{"compound": "Hg₂O(NO₃)", "space_group": "P2₁/c", "method": "r²SCAN+rVV10", "average Bader volume per Hg atom [Å³]": 22.2, "average Bader volume per N atom [Å³]": 5.3, "average Bader volume per O atom [Å³]": 13.2}
{"compound": "SrGa₂Cl₈", "space_group": "P2/c", "method": "r²SCAN+rVV10", "average Bader volume per Sr atom [Å³]": 18.6, "average Bader volume per Ga atom [Å³]": 10.6, "average Bader volume per Cl atom [Å³]": 31.9}
{"compound": "Y₂ZrNiCu₂Al₃", "space_group": "Amm2", "method": "DFT-r2SCAN", "average Bader volume per Y atom [Å³]": 15.4, "average Bader volume per Zr atom [Å³]": 16.1, "average Bader volume per Ni atom [Å³]": 25.2, "average Bader volume per Cu atom [Å³]": 23.0, "average Bader volume per Al atom [Å³]": 14.3}
{"compound": "Sr₂Zn₂In", "space_group": "Cmmm", "method": "DFT-r2SCAN", "average Bader volume per Sr atom [Å³]": 21.2, "average Bader volume per Zn atom [Å³]": 27.1, "average Bader volume per In atom [Å³]": 43.7}
{"compound": "CrSiO₃", "space_group": "C2/c", "method": "r²SCAN+U", "average Bader volume per Cr atom [Å³]": 10.9, "average Bader volume per Si atom [Å³]": 2.8, "average Bader volume per O atom [Å³]": 14.6}
{"compound": "AmS₂I₂", "space_group": "P1̄", "method": "r²SCAN+rVV10", "average Bader volume per Am atom [Å³]": 19.9, "average Bader volume per S atom [Å³]": 27.3, "average Bader volume per I atom [Å³]": 46.0}
{"compound": "Mg₃IrGa", "space_group": "Pmmn", "method": "DFT-r2SCAN", "average Bader volume per Mg atom [Å³]": 6.9, "average Bader volume per Ir atom [Å³]": 39.9, "average Bader volume per Ga atom [Å³]": 31.8}
{"compound": "Cs₄HBr₂F", "space_group": "P2/m", "method": "r²SCAN+rVV10", "average Bader volume per Cs atom [Å³]": 39.5, "average Bader volume per H atom [Å³]": 20.2, "average Bader volume per Br atom [Å³]": 45.9, "average Bader volume per F atom [Å³]": 19.8}
{"compound": "NaBa₄B₁₀O₁₈BrF₂", "space_group": "P2₁/c", "method": "DFT-r2SCAN", "average Bader volume per Na atom [Å³]": 8.2, "average Bader volume per Ba atom [Å³]": 24.5, "average Bader volume per B atom [Å³]": 1.3, "average Bader volume per O atom [Å³]": 14.0, "average Bader volume per Br atom [Å³]": 39.6, "average Bader volume per F atom [Å³]": 15.8}
{"compound": "Mn₂CrVSe₆", "space_group": "R3", "method": "DFT-r2SCAN", "average Bader volume per Mn atom [Å³]": 11.2, "average Bader volume per Cr atom [Å³]": 11.0, "average Bader volume per V atom [Å³]": 10.9, "average Bader volume per Se atom [Å³]": 26.9}
{"compound": "CaPtSi", "space_group": "P2₁/c", "method": "DFT-r2SCAN", "average Bader volume per Ca atom [Å³]": 13.4, "average Bader volume per Pt atom [Å³]": 28.8, "average Bader volume per Si atom [Å³]": 17.4}
{"compound": "BaFe₂O₄", "space_group": "Cmc2₁", "method": "r²SCAN+U", "average Bader volume per Ba atom [Å³]": 24.7, "average Bader volume per Fe atom [Å³]": 9.8, "average Bader volume per O atom [Å³]": 16.2}
{"compound": "Y₃RuIn₅", "space_group": "P6̄2m", "method": "DFT-r2SCAN", "average Bader volume per Y atom [Å³]": 17.7, "average Bader volume per Ru atom [Å³]": 24.8, "average Bader volume per In atom [Å³]": 27.8}
{"compound": "Li4FeH6", "space_group": "Im-3m", "method": "DFT-r2SCAN", "average Bader volume per Li atom [Å³]": 3.6, "average Bader volume per Fe atom [Å³]": 11.9, "average Bader volume per H atom [Å³]": 11.3}
{"compound": "BaAg2CuF6", "space_group": "P21/c", "method": "r²SCAN+U", "average Bader volume per Ag atom [Å³]": 19.5, "average Bader volume per Ba atom [Å³]": 24.1, "average Bader volume per Cu atom [Å³]": 9.3, "average Bader volume per F atom [Å³]": 13.8}
{"compound": "CaLaIn₂", "space_group": "I4/mmm", "method": "DFT-r2SCAN", "average Bader volume per Ca atom [Å³]": 16.2, "average Bader volume per La atom [Å³]": 26.7, "average Bader volume per In atom [Å³]": 37.7}
{"compound": "Co₂GeP", "space_group": "P2₁/c", "method": "DFT-r2SCAN", "average Bader volume per Co atom [Å³]": 10.4, "average Bader volume per Ge atom [Å³]": 13.8, "average Bader volume per P atom [Å³]": 13.1}
{"compound": "LaBN₂", "space_group": "R3̄c", "method": "DFT-r2SCAN", "average Bader volume per La atom [Å³]": 18.6, "average Bader volume per B atom [Å³]": 2.2, "average Bader volume per N atom [Å³]": 15.7}
{"compound": "LaAlSe₂", "space_group": "Pm", "method": "DFT-r2SCAN", "average Bader volume per La atom [Å³]": 21.9, "average Bader volume per Al atom [Å³]": 14.5, "average Bader volume per Se atom [Å³]": 31.7}
{"compound": "Ba₃CuRu₂O₉", "space_group": "P2₁/m", "method": "DFT-r2SCAN", "average Bader volume per Ba atom [Å³]": 21.9, "average Bader volume per Cu atom [Å³]": 8.9, "average Bader volume per Ru atom [Å³]": 9.8, "average Bader volume per O atom [Å³]": 12.4}
{"compound": "Tl2MoI4Cl2", "space_group": "P-1", "method": "r²SCAN+U+rVV10", "average Bader volume per Tl atom [Å³]": 31.1, "average Bader volume per Mo atom [Å³]": 15.7, "average Bader volume per I atom [Å³]": 42.1, "average Bader volume per Cl atom [Å³]": 28.3}
{"compound": "K₂PbHgF₆", "space_group": "P4mm", "method": "DFT-r2SCAN", "average Bader volume per K atom [Å³]": 22.4, "average Bader volume per Pb atom [Å³]": 23.3, "average Bader volume per Hg atom [Å³]": 19.4, "average Bader volume per F atom [Å³]": 17.6}
{"compound": "BaB2S4", "space_group": "R-3", "method": "r²SCAN+rVV10", "average Bader volume per Ba atom [Å³]": 28.1, "average Bader volume per B atom [Å³]": 4.5, "average Bader volume per S atom [Å³]": 32.2}
{"compound": "Sr₂Fe₂Si₂C", "space_group": "C2/m", "method": "DFT-r2SCAN", "average Bader volume per Sr atom [Å³]": 18.7, "average Bader volume per Fe atom [Å³]": 15.0, "average Bader volume per Si atom [Å³]": 24.6, "average Bader volume per C atom [Å³]": 15.1}